DFT results

| Crystal | Symmetry | Case | Functional | Remark | Surface energy [J m⁻²] | expt. |
|---|---|---|---|---|---|---|
| LiCa2CuN2 | P42/mnm | (101) surface | r2SCAN meta-GGA | - | 1.16 | - |
| (100) antiperovskite InSc₃C surface | Pm3̄m, No. 221 | - | r2SCAN meta-GGA | - | 1.58 | - |
| (112) In₅AgLa surface | P4/mmm, No. 123 | - | DFT (PBEsol) | - | 0.69 | - |
| OsSi2 | Cmce | (211) surface | r2SCAN meta-GGA | - | 2.10 | - |
| (100) In₂SeS₂ surface | I4₁md, No. 109 | - | r2SCAN+rVV10 | - | 0.58 | - |
| (011) In₄SrLi surface | Immm, No. 71 | - | r2SCAN meta-GGA | - | 0.68 | - |
| (101̄2) ZrCdN₂ surface | P3m1, No. 156 | - | r2SCAN meta-GGA | - | 1.30 | - |
| (010) GaZnCuTe₃ surface | Cm, No. 8 | - | r2SCAN meta-GGA | - | 0.34 | - |
| (101̄3) MoTiAs₂ surface | P3̄m1, No. 164 | - | r2SCAN meta-GGA | - | 1.27 | - |
| (100) ZnMg₃Te₄ surface | P4̄3m, No. 215 | - | r2SCAN meta-GGA | - | 0.53 | - |
| Pt6B | C2/c | (021) surface | r2SCAN meta-GGA | - | 1.74 | - |
| (101̄2) GaZr₄C₃ surface | P6₃/mmc, No. 194 | - | r2SCAN meta-GGA | - | 2.26 | - |
| (101̄7) alpha-Al₂O₃ surface | R3̄c, No. 167 | - | r2SCAN meta-GGA | - | 2.20 | Al2O3 (R-3c): mean surface energy = 1 J/m² (from equilibrium with liquid nickel, sessile drop) |
| (323) In₆La₅Sr surface | Immm, No. 71 | - | r2SCAN meta-GGA | perhaps lowered by a distortion | 0.81 | - |
| (110) chalcopyrite CaGeN₂ surface | - | - | r2SCAN meta-GGA | - | 1.47 | - |
| (123) Rh₅TaTi₆ surface | Immm, No. 71 | - | r2SCAN meta-GGA | - | 2.05 | - |
| (101̄0) BiYO₃ surface | R3c, No. 161 | - | r2SCAN meta-GGA | - | 0.95 | - |
| (113) Pd₄Rh₂Nd₂B surface | P4/mmm, No. 123 | - | r2SCAN meta-GGA | - | 1.72 | - |
| Cu5Zn2Ge | I4/mmm | (101) surface | r2SCAN meta-GGA | - | 1.40 | - |
| 3R-CaSi2 | R-3m | (0001) surface | r2SCAN+rVV10 | - | 1.34 | - |
| (111̄) Nb₂TiZnO₈ surface | P2, No. 3 | - | r2SCAN+rVV10 | - | 1.27 | - |
| (101) BeCdSi₂N₄ surface | I4̄, No. 82 | - | r2SCAN meta-GGA | may be polar | 2.20 | - |
| (112̄0) ZnMg₄Se₅ surface | R3m, No. 160 | - | r2SCAN meta-GGA | - | 0.51 | - |
| (001) HgLa₃O₂ surface | C2/m, No. 12 | - | r2SCAN meta-GGA | - | 0.65 | - |